Computed values

## cubic scandia, pair made of substitutional aluminum on the scandium site and substitutional zirconium on the scandium site, C1-symmetric defect with net charge 0
RPBE at r2SCAN's lattice results
average Al–O bond length over 5 bonds to the defect Al: 1.960 angstrom